formula	system	functional	remark	result
H/Si(100)-(2×1) at one H per dimer atom	reaction HfCp2Cl2 → Hf(C5H5)2Cl* + Cl* (opening one of the surface's Si-Si bonds; HfCp2Cl2 = dichlorobis(cyclopentadienyl)hafnium), surface cell area 1.18 nm², p = 10 Pa	transition-state theory on optB88-vdW//r2SCAN+rVV10	r2SCAN+rVV10 missed its lab check on sticking probabilities; a lower path may exist; the saddle may be that of another motion; with estimated vibrations	log10 of the rate constant of the reaction from the adsorbed state in s⁻¹ (250 °C) -8.3
CCC* → C2* + C* on Mo(110)	-	r2SCAN+rVV10//rev-vdW-DF2	the same calculation in rev-vdW-DF2 missed its lab check	activation barrier from the adsorbed reactant 0.92 eV
NH3/Ru(10-15) adsorption system	-	r2SCAN+rVV10//rev-vdW-DF2	the same calculation in rev-vdW-DF2 missed its lab check on binding energies	harmonic free energy of adsorption at 10 Pa (200 °C) -0.37 eV; harmonic free energy of adsorption at 10 Pa (300 °C) -0.16 eV; harmonic free energy of adsorption at 10 Pa (400 °C) 0.05 eV
amorphous InGaZnO4	O atom (bonded to 2 Ga and 1 Zn; 3.45 Å from the defect) at an O vacancy (charge 0; the missing O was bonded to 1 In and 3 Zn; nearest metals In at 1.5 Å, Zn at 2.0 Å, Zn at 2.1 Å, Zn at 2.2 Å and Ga at 3.9 Å)	LAK on r2SCAN geometries	such values missed their lab check; a learned potential made the glass	quadrupole coupling C_Q of ¹⁷O 4.81 MHz
5L MoSe2 (AbA/BcB/AbA/BcB/AbA)	stacking sequence read from the bottom up, capital letters denote anions	optB86b-vdW	not checked against measurements	mean electrostatic potential at layer 2's atoms minus layer 1's (from the bottom) -39.4 mV; mean electrostatic potential at layer 3's atoms minus layer 2's (from the bottom) 47.6 mV; mean electrostatic potential at layer 4's atoms minus layer 3's (from the bottom) -47.6 mV; mean electrostatic potential at layer 5's atoms minus layer 4's (from the bottom) 39.4 mV
gaseous AlH2(AsH3)	name: (arsine)dihydridoaluminium	ωB97M-V without VV10//ωB97X-D3(BJ)	-	dipole moment 3.45 D
reaction SiCl2(OH)⁺(g) → SiCl2(g) + OH⁺(g)	-	ωB97M-V//ωB97X-D3(BJ)	not checked against measurements	dissociation energy at 0 K 8.98 eV
amorphous oxide with a metal composition of In:Ga:Zn = 5:1:6	O atom (neighbours Ga at 1.86 Å (which has 4 O), Zn at 1.99 Å (4 O), Zn at 2.00 Å (5 O), In at 2.42 Å (6 O); 2.08 Å from the defect) at an O vacancy (charge +2; the missing O was bonded to 2 In and 2 Zn; nearest metals Zn at 2.3 Å, In at 2.4 Å, Zn at 2.5 Å, In at 2.6 Å and Zn at 3.0 Å)	r2SCAN	such values missed their lab check; a learned potential made the glass; the sign means little, as η is near 1	quadrupole coupling C_Q of ¹⁷O -1.08 MHz; field-gradient asymmetry η 0.71
Al on W's site in free-standing monolayer 2H-WS2	-	HSE06	such sites, shapes and spins missed their lab check	distance from the Al atom to its nearest neighbour, S (charge +1) 2.38 Å; Bader charge of the Al atom (charge +1) 2.36 e; distance from the Al atom to its nearest neighbour, S (charge 0) 2.40 Å; Bader charge of the Al atom (charge 0) 2.37 e; distance from the Al atom to its nearest neighbour, S (charge -1) 2.38 Å; Bader charge of the Al atom (charge -1) 2.38 e
a free-standing (111) film of 2 cation layers cut from polar orthorhombic (Pca21) ZrO2	polar axis c, with 1 × (F⁻ added on the positive face and O replaced by F on the negative face) per 46 Å² cell	r2SCAN+rVV10	not checked against measurements	effective coordination number in cation layer 1 (counted from the polarization's positive face) 5.7; effective coordination number in cation layer 2 (counted from the polarization's positive face) 5.8
amorphous Ga2O3	O atom (neighbours Ga at 1.86 Å (which has 5 O), Ga at 1.90 Å (4 O), Ga at 1.95 Å (4 O); 2.54 Å from the defect) at interstitial H (charge 0; as H on metal; nearest metals Ga at 1.8 Å, Ga at 2.3 Å, Ga at 2.7 Å, Ga at 3.0 Å and Ga at 3.0 Å)	LAK on r2SCAN geometries	a learned potential made the glass; this form is never the stable one in HSE06	isotropic ¹⁷O hyperfine coupling -40.1 MHz; principal ¹⁷O hyperfine value (smallest in size) -32.1 MHz; principal ¹⁷O hyperfine value (middle in size) -32.3 MHz; principal ¹⁷O hyperfine value (largest in size) -56.0 MHz
Si dangling bond back-bonded to three N atoms near the interface of Si3N4 on the polar faces of GaN	5.1 Å into the amorphous Si3N4 from interface 2, the N face, (000-1), of GaN against Si3N4, total charge 0, reaction: among the atoms of Si-H + NH3, a step that breaks Si-H, Si-H and N-H and forms Si-H, Si-H and H-N	r2SCAN + transition-state theory with a kT/h prefactor	one path at one site in one model; a more direct path may be much lower; not checked against measurements	log10 of the zero-point-corrected forward rate per second (at 125 °C) -9.5; log10 of the zero-point-corrected forward rate per second (at 400 °C) -0.1; log10 of the zero-point-corrected reverse rate per second (at 125 °C) -9.5; log10 of the zero-point-corrected reverse rate per second (at 400 °C) -0.1
CH2C(CH2)N(ads) on NiSi2(111) with Si termination	-	rev-vdW-DF2	this method missed its lab check	formation energy (against CH4(g), NH3(g) and H2(g)) 2.84 eV
amorphous oxide with a metal composition of In:Ga:Zn = 3:2:1	O atom (bonded to 3 In; 2.67 Å from the defect) at interstitial H (charge -1; as a hydroxyl; nearest metals Zn at 2.6 Å, Ga at 2.6 Å, In at 2.8 Å, Ga at 2.9 Å and Zn at 3.3 Å)	r2SCAN	not checked against measurements; a learned potential made the glass; metals trap two of the electrons, and in HSE06 such forms are almost never as stable as charge +1; includes a lasting rearrangement of the glass; without the cell's charged background, about 0.2 eV higher per unit of positive charge; with the core hole its sign may differ	initial-state O 1s binding-energy shift (relative to its element's mean in the defect-free film) -0.51 eV; initial-state O 1s binding-energy shift (relative to the same atom without the defect) 0.16 eV
vacuum-separated HfO2 (112) slab containing 5 cation planes and constructed from the tetragonal structure (space group P42/nmc)	indexed with a = 3.6 Å, b = 3.6 Å, c = 5.2 Å, no adsorbates, symmetry imposed	r2SCAN on r2SCAN+rVV10 geometries	not checked against measurements; keeps its phase only while its symmetry is held	surface energy (mean of both faces) 1.90 J/m2; energy relative to the bulk monoclinic (P21/c) phase 1010.8 meV per cation; magnitude of the difference between its faces' vacuum levels 0.00 eV
α-cristobalite SiO2(101) with 4.9 single silanols per nm²	reaction O-GaMe2* + H → O-GaMe(CH2)* + H2 (hydrogen abstraction by a radical; following O-H* + GaMe3 → O-GaMe2* + CH4; the grafted Ga is bonded to one O and one OH of the surface), 1.63 nm² cell	transition-state theory on r2SCAN+rVV10	not checked against measurements	log10 of the rate of crossing the barrier in s⁻¹ (from the gas at 1 Torr, per free site, 100 °C) 3.5; log10 of the rate of crossing the barrier in s⁻¹ (from the gas at 1 Torr, per free site, 200 °C) 3.9; log10 of the rate of crossing the barrier in s⁻¹ (from the gas at 1 Torr, per free site, 300 °C) 4.1; log10 of the rate of crossing the barrier in s⁻¹ (from the gas at 1 Torr, per free site, 400 °C) 4.3
ZrO2 in the tetragonal P42/nmc phase with 25% tin substitution on the cation sublattice	fully relaxed Zr24Sn8O64 supercell, one special quasi-random structure	r2SCAN+rVV10	not checked against measurements; the tetragonal cell is distorted, and is tetragonal only on average	mean optical permittivity 4.88
B20 PdAl	geometry optimized at the r²SCAN level	r2SCAN + Boltzmann transport with a constant relaxation time	this method missed its lab check on Hall coefficients for a constant mean free path	ordinary weak-field Hall coefficient at 295 K (negative if electron-like) 2.36 ×10⁻¹⁰ m³/C
amorphous TiO2 surface bearing 4.1 OH groups per nm²	reaction O-H* + TiCl4 → O-TiCl3* + HCl at a full inhibitor layer of butanethiol (bound by BuSH + OH* → C4H9S* + H2O; 2.7 per nm²), less one molecule per cell,, surface cell area 1.46 nm², p = 10 Pa	transition-state theory on HSE06-D3(BJ)//r2SCAN+rVV10	not checked against measurements; a higher saddle may lie on the way; an unconfirmed saddle; one patch of a glass that a learned potential made; with estimated vibrations	Arrhenius activation energy of the reaction from the adsorbed state (250 °C) 0.92 eV; log10 of the rate constant of the reaction from the adsorbed state in s⁻¹ (250 °C) 4.2; log10 of the reverse rate constant in s⁻¹ (250 °C) 13.0; log10 of the reaction probability per collision (250 °C) 0.0
gas-phase DEA reaction RuBr2(CO)4 + e⁻ → RuBr(CO)4⁻ + Br	-	PBE0-D3(BJ)//ωB97X-D3(BJ)	not checked against measurements	thermochemical threshold energy at 0 K -0.18 eV
Ir(CH2CHCH2)(CO)3* on H-precovered Ir(211), 5.5 H nm⁻²	periodic surface cell of 1.82 square nanometres	rev-vdW-DF2	an adsorbed state may be short-lived; only a state on top of the layer, and a chemisorbed one may have been missed; it may split as it lands	net Bader charge on the adsorbate -0.01 e; work function change on adsorption -0.11 eV; highest harmonic wavenumber of the adsorbate 3132 cm-1
interstitial Al in amorphous HfO2	defect charge +1, EF at mid-gap, mean over cells (lowest-energy site in each)	DD-PBE0 on r2SCAN geometries	not checked against measurements; a learned potential made the glass; charge or spin leaves the guest in some cells; the glass settled further in some cells	solution energy (against a free Al atom) -4.45 eV
the reaction SiClOC(CH3)(CHC(CH3)(O))* → acac* + SiCl* on Si-terminated CoSi2(111)	acac: acetylacetonate	r2SCAN+rVV10//rev-vdW-DF2	the same calculation in rev-vdW-DF2 missed its lab check	activation barrier from the adsorbed reactant 1.27 eV
clean AlN(10-10)	band of the N-N stretch of NH bonded to Al and N (mixed with the skeletal bend at Al bonded to four N; one mode per cell) at the reacting site after the step N2H4(g) → N2H3* + H* (at two bonded surface atoms (bare Al and bare N)), 1.2 nm² cell	rev-vdW-DF2	not checked against measurements; the product may have lower forms	infrared intensity (per cell, field normal to the surface) 16 km/mol